Simulation summary

r2SCAN+rVV10 predicts that monoclinic CuGaTe3Zn [Cm, #8] has a lattice thermal conductivity along the a axis at 300 K from the Boltzmann transport equation with r2SCAN of 11.47 W/m-K, a BTE-calculated b-direction phonon thermal conductivity κ_ph at 300 K in r2SCAN of 12.86 W/m-K, a κ_L along c at 300 K (r2SCAN-BTE) of 10.87 W/m-K, a phonon mean free path at which the normalized cumulative κ_L reaches 0.5 (BTE with r2SCAN, T = 300 K) of 138.5 nm, an isotope-pure κ_ph at T = 300 K, averaged over directions (BTE, r2SCAN) of 12.11 W/m-K and a four-phonon contribution to the total scattering rate of heat-carrying phonons at 300 K (BTE, r2SCAN) of 15.8 %.

r²SCAN predicts that orthorhombic O7Ti2Zn3 [Cmc2_1, #36] has a lattice thermal conductivity along the a axis at 300 K from the Boltzmann transport equation with r2SCAN of 2.73 W/m-K, a BTE-calculated b-direction phonon thermal conductivity κ_ph at 300 K in r2SCAN of 3.08 W/m-K, a κ_L along c at 300 K (r2SCAN-BTE) of 3.00 W/m-K, a phonon mean free path at which the normalized cumulative κ_L reaches 0.5 (BTE with r2SCAN, T = 300 K) of 17.3 nm, an isotope-pure κ_ph at T = 300 K, averaged over directions (BTE, r2SCAN) of 2.95 W/m-K and a four-phonon contribution to the total scattering rate of heat-carrying phonons at 300 K (BTE, r2SCAN) of 10.4 %.

r²SCAN predicts that MgZn3O4 [Cm] has a lattice thermal conductivity along the a axis at 300 K from the Boltzmann transport equation with r2SCAN of 26.64 W/m-K, a BTE-calculated b-direction phonon thermal conductivity κ_ph at 300 K in r2SCAN of 31.94 W/m-K, a κ_L along c at 300 K (r2SCAN-BTE) of 26.33 W/m-K, a phonon mean free path at which the normalized cumulative κ_L reaches 0.5 (BTE with r2SCAN, T = 300 K) of 117.6 nm, an isotope-pure κ_ph at T = 300 K, averaged over directions (BTE, r2SCAN) of 30.52 W/m-K and a four-phonon contribution to the total scattering rate of heat-carrying phonons at 300 K (BTE, r2SCAN) of 8.2 %.

r²SCAN gives Cu2MgSnTe4 [I-42m] a lattice thermal conductivity along the a axis at 300 K from the Boltzmann transport equation with r2SCAN of 6.40 W/m-K, a BTE-calculated b-direction phonon thermal conductivity κ_ph at 300 K in r2SCAN of 6.40 W/m-K, a κ_L along c at 300 K (r2SCAN-BTE) of 5.34 W/m-K, a phonon mean free path at which the normalized cumulative κ_L reaches 0.5 (BTE with r2SCAN, T = 300 K) of 112.7 nm, an isotope-pure κ_ph at T = 300 K, averaged over directions (BTE, r2SCAN) of 6.15 W/m-K and a four-phonon contribution to the total scattering rate of heat-carrying phonons at 300 K (BTE, r2SCAN) of 18.1 %.

r²SCAN predicts that rhombohedral Al2AsP [R3m, #160] has a lattice thermal conductivity along the a axis at 300 K from the Boltzmann transport equation with r2SCAN of 69.30 W/m-K, a BTE-calculated b-direction phonon thermal conductivity κ_ph at 300 K in r2SCAN of 69.30 W/m-K, a κ_L along c at 300 K (r2SCAN-BTE) of 49.90 W/m-K, a phonon mean free path at which the normalized cumulative κ_L reaches 0.5 (BTE with r2SCAN, T = 300 K) of 274.3 nm, an isotope-pure κ_ph at T = 300 K, averaged over directions (BTE, r2SCAN) of 62.83 W/m-K and a four-phonon contribution to the total scattering rate of heat-carrying phonons at 300 K (BTE, r2SCAN) of 8.1 %.

r2SCAN+rVV10 predicts that Si3As4 [P-43m] has a lattice thermal conductivity along the a axis at 300 K from the Boltzmann transport equation with r2SCAN of 20.46 W/m-K, a BTE-calculated b-direction phonon thermal conductivity κ_ph at 300 K in r2SCAN of 20.46 W/m-K, a κ_L along c at 300 K (r2SCAN-BTE) of 20.46 W/m-K, a phonon mean free path at which the normalized cumulative κ_L reaches 0.5 (BTE with r2SCAN, T = 300 K) of 88.6 nm, an isotope-pure κ_ph at T = 300 K, averaged over directions (BTE, r2SCAN) of 20.74 W/m-K and a four-phonon contribution to the total scattering rate of heat-carrying phonons at 300 K (BTE, r2SCAN) of 5.2 %.

r²SCAN gives CaNb2O6 [Pbcn] a lattice thermal conductivity along the a axis at 300 K from the Boltzmann transport equation with r2SCAN of 3.14 W/m-K, a BTE-calculated b-direction phonon thermal conductivity κ_ph at 300 K in r2SCAN of 2.98 W/m-K, a κ_L along c at 300 K (r2SCAN-BTE) of 5.77 W/m-K, a phonon mean free path at which the normalized cumulative κ_L reaches 0.5 (BTE with r2SCAN, T = 300 K) of 18.7 nm, an isotope-pure κ_ph at T = 300 K, averaged over directions (BTE, r2SCAN) of 4.00 W/m-K and a four-phonon contribution to the total scattering rate of heat-carrying phonons at 300 K (BTE, r2SCAN) of 7.0 %.

r2SCAN+rVV10 predicts that trigonal Al2Mg2Se5 [P-3m1, #164] has a lattice thermal conductivity along the a axis at 300 K from the Boltzmann transport equation with r2SCAN of 8.35 W/m-K, a BTE-calculated b-direction phonon thermal conductivity κ_ph at 300 K in r2SCAN of 8.35 W/m-K, a κ_L along c at 300 K (r2SCAN-BTE) of 1.07 W/m-K, a phonon mean free path at which the normalized cumulative κ_L reaches 0.5 (BTE with r2SCAN, T = 300 K) of 29.2 nm, an isotope-pure κ_ph at T = 300 K, averaged over directions (BTE, r2SCAN) of 6.15 W/m-K and a four-phonon contribution to the total scattering rate of heat-carrying phonons at 300 K (BTE, r2SCAN) of 7.7 %.

r²SCAN gives orthorhombic ORhSc3 [Cmcm, #63] (remark: without scattering by electrons; metallic, and in good metals electrons carry most of the heat; the lattice part leaves out scattering by electrons, so may be too high) a lattice thermal conductivity along the a axis at 300 K from the Boltzmann transport equation with r2SCAN of 5.70 W/m-K, a BTE-calculated b-direction phonon thermal conductivity κ_ph at 300 K in r2SCAN of 2.90 W/m-K, a κ_L along c at 300 K (r2SCAN-BTE) of 4.11 W/m-K, an isotope-pure κ_ph at T = 300 K, averaged over directions (BTE, r2SCAN) of 4.24 W/m-K and a max. principal κ_L (300 K, BTE, r2SCAN) of 5.70 W/m-K.

r²SCAN gives calcium ferrite-type strontium indium oxide a lattice thermal conductivity along the a axis at 300 K from the Boltzmann transport equation with r2SCAN of 5.64 W/m-K, a BTE-calculated b-direction phonon thermal conductivity κ_ph at 300 K in r2SCAN of 10.53 W/m-K, a κ_L along c at 300 K (r2SCAN-BTE) of 5.19 W/m-K, a phonon mean free path at which the normalized cumulative κ_L reaches 0.5 (BTE with r2SCAN, T = 300 K) of 34.5 nm, an isotope-pure κ_ph at T = 300 K, averaged over directions (BTE, r2SCAN) of 7.15 W/m-K and a four-phonon contribution to the total scattering rate of heat-carrying phonons at 300 K (BTE, r2SCAN) of 4.3 %.

r²SCAN gives monoclinic As3SbSi2Zn2 [C2, #5] a lattice thermal conductivity along the a axis at 300 K from the Boltzmann transport equation with r2SCAN of 16.49 W/m-K, a BTE-calculated b-direction phonon thermal conductivity κ_ph at 300 K in r2SCAN of 15.78 W/m-K, a κ_L along c at 300 K (r2SCAN-BTE) of 17.44 W/m-K, a phonon mean free path at which the normalized cumulative κ_L reaches 0.5 (BTE with r2SCAN, T = 300 K) of 224.7 nm, an isotope-pure κ_ph at T = 300 K, averaged over directions (BTE, r2SCAN) of 17.11 W/m-K and a four-phonon contribution to the total scattering rate of heat-carrying phonons at 300 K (BTE, r2SCAN) of 9.5 %.

r²SCAN gives tetragonal Ga2MgN4Sn [I-42m, #121] a lattice thermal conductivity along the a axis at 300 K from the Boltzmann transport equation with r2SCAN of 67.44 W/m-K, a BTE-calculated b-direction phonon thermal conductivity κ_ph at 300 K in r2SCAN of 67.44 W/m-K, a κ_L along c at 300 K (r2SCAN-BTE) of 69.81 W/m-K, a phonon mean free path at which the normalized cumulative κ_L reaches 0.5 (BTE with r2SCAN, T = 300 K) of 321.1 nm, an isotope-pure κ_ph at T = 300 K, averaged over directions (BTE, r2SCAN) of 75.74 W/m-K and a four-phonon contribution to the total scattering rate of heat-carrying phonons at 300 K (BTE, r2SCAN) of 2.6 %.

r2SCAN+rVV10 gives tetragonal AgGaSe4Sn [I-4, #82] a lattice thermal conductivity along the a axis at 300 K from the Boltzmann transport equation with r2SCAN of 2.02 W/m-K, a BTE-calculated b-direction phonon thermal conductivity κ_ph at 300 K in r2SCAN of 2.02 W/m-K, a κ_L along c at 300 K (r2SCAN-BTE) of 2.23 W/m-K, a phonon mean free path at which the normalized cumulative κ_L reaches 0.5 (BTE with r2SCAN, T = 300 K) of 63.6 nm, an isotope-pure κ_ph at T = 300 K, averaged over directions (BTE, r2SCAN) of 2.11 W/m-K and a four-phonon contribution to the total scattering rate of heat-carrying phonons at 300 K (BTE, r2SCAN) of 19.6 %.

r²SCAN predicts that triclinic Al3Ba3N5 [P-1, #2] has a lattice thermal conductivity along the a axis at 300 K from the Boltzmann transport equation with r2SCAN of 4.00 W/m-K, a BTE-calculated b-direction phonon thermal conductivity κ_ph at 300 K in r2SCAN of 4.46 W/m-K, a κ_L along c at 300 K (r2SCAN-BTE) of 4.78 W/m-K, a phonon mean free path at which the normalized cumulative κ_L reaches 0.5 (BTE with r2SCAN, T = 300 K) of 60.8 nm, an isotope-pure κ_ph at T = 300 K, averaged over directions (BTE, r2SCAN) of 4.37 W/m-K and a four-phonon contribution to the total scattering rate of heat-carrying phonons at 300 K (BTE, r2SCAN) of 5.0 %.

r2SCAN+rVV10 predicts that monoclinic palladium(II) sulfite [P2_1/m, #11] has a lattice thermal conductivity along the a axis at 300 K from the Boltzmann transport equation with r2SCAN of 2.61 W/m-K, a BTE-calculated b-direction phonon thermal conductivity κ_ph at 300 K in r2SCAN of 10.57 W/m-K, a κ_L along c at 300 K (r2SCAN-BTE) of 6.32 W/m-K, a phonon mean free path at which the normalized cumulative κ_L reaches 0.5 (BTE with r2SCAN, T = 300 K) of 25.0 nm, an isotope-pure κ_ph at T = 300 K, averaged over directions (BTE, r2SCAN) of 6.10 W/m-K and a four-phonon contribution to the total scattering rate of heat-carrying phonons at 300 K (BTE, r2SCAN) of 32.6 %.

r2SCAN+rVV10 predicts that CaHgSn2P4 [I-4] has a lattice thermal conductivity along the a axis at 300 K from the Boltzmann transport equation with r2SCAN of 0.92 W/m-K, a BTE-calculated b-direction phonon thermal conductivity κ_ph at 300 K in r2SCAN of 0.92 W/m-K, a κ_L along c at 300 K (r2SCAN-BTE) of 0.71 W/m-K, a phonon mean free path at which the normalized cumulative κ_L reaches 0.5 (BTE with r2SCAN, T = 300 K) of 3.7 nm, an isotope-pure κ_ph at T = 300 K, averaged over directions (BTE, r2SCAN) of 0.85 W/m-K and a four-phonon contribution to the total scattering rate of heat-carrying phonons at 300 K (BTE, r2SCAN) of 22.5 %.